Simulation summary

At the GGA-PBEsol level, Hf replacing Al (Hf_Al) in CsCl-type nickel monoaluminide (x_Hf = 3.12%) shows a N(E) within ~0.4 eV of E_F of 0.437 states/eV per atom.
According to r²SCAN, trigonal MgScSe₂ (P3̄m1, No. 164) has a N(E) within ~0.4 eV of E_F of 0.342 states/eV per atom.
At the HSE level, Nb2As3 (C2/m) shows a N(E) within ~0.4 eV of E_F of 0.395 states/eV per atom.
According to GGA-PBEsol, monoclinic Mn₂Pd₄MgBi (C2/m, No. 12) has a N(E) within ~0.4 eV of E_F of 0.448 states/eV per atom, a spin polarisation in the vicinity of the Fermi level of -12.99 % and a maximum local spin moment of 3.985 μ_B.